Computed values

With mBJ, we obtain for a neutral hydrogen-site vacancy (2-fold site) in orthorhombic magnesium dihydride (MgH2) (space group Imma) (calculated in a cell of 72 atoms) (remark: doubtful) a calculated widest DOS gap near the Fermi level EF of 4.502 eV.
With r2SCAN meta-GGA, we obtain for a (11-20)-oriented trigonal ordered In0.5Ga0.5P surface (space group P3m1) (slab thickness = 8.0 Å) a calculated min. direct gap of 2.132 eV. When bulk In0.5Ga0.5P (alloy, F-43m) is measured, the band gap is 1.98 eV.
Calculations on cubic tellurium (Te) (space group Pm-3m) with DFT (PBEsol) yield a cell length a of 3.150 angstrom, a ρ_calc of 6.779 g/cm3, a ⟨dNN⟩ of 3.150 angstrom and a shortest interatomic distance d_min of 3.150 angstrom. Measurements on Te (hexagonal-rhombohedral, metallic, P3121) find a density of 6.24 g/cm³.
With DFT (PBE), we obtain for trigonal In3Al3PAs5 (space group P3m1) a cell length a of 4.172 angstrom and a unit cell dimension c of 20.61 angstrom.
With DFT (PBEsol), we obtain for rhombohedral KCuBi2O6 (space group R32) a magnetic moment of 0.00 μB/atom.
With MACE-MPA-0 (machine-learned potential), we obtain for BaCaTa2O6 (space group Fm-3m) a G_VRH of 67.83 GPa, a polycrystalline Young's modulus (Hill) of 180.5 GPa, a maximum zone-centre phonon frequency ω_max of the modelled cell of 698.7 cm^-1, a BaTaO3–CaTaO3 mixing energy (Pm-3m endmembers as reference) of 14.12 meV atom⁻¹, a Poisson's ratio (Voigt–Reuss–Hill average) of 0.330 and an aggregate compressional wave velocity VP of 5.862 km/s.
With DFT (PBE), we obtain for a neutral zinc-site vacancy in rhombohedral ordered Mg0.5Zn0.5Se (space group R3m) (calculated in a cell of 28 atoms) (remark: doubtful: the moment doesn't fit the electron count, so bands are partly filled on this k-mesh) a net μ_spin per cell of 1.804 μ_B and a largest atomic spin magnetic moment of 0.135 μ_B.
Calculations on a (11-20)-oriented rhombohedral CuInPI surface (space group R3m) (slab thickness = 18.6 Å) with HSE06+D4 yield a calculated min. direct gap of 1.794 eV.
Calculations on a (010)-oriented orthorhombic iron diselenide surface (slab thickness = 14.5 Å) with r2SCAN+rVV10 (remark: doubtful) yield an ionization potential of 5.08 eV.
Calculations on Au3Zn (space group P-6m2) with TPSS yield an electronic DOS in a window of about ±0.4 eV centered on the Fermi energy of 0.302 states/eV per atom.
Calculations on a (110)-oriented zinc-blende tantalum monocarbide surface (slab thickness = 10.1 Å) with r2SCAN meta-GGA yield a vacuum work function of 3.99 eV. Measurements on TaC (Fm-3m) find a work function of 3.7 eV (in vacuum, approximate).
Calculations on the (11-20) surface of Ga2AlBAs4 (space group P3m1) (3.8 Å film) with r2SCAN meta-GGA yield an electron affinity of 3.88 eV.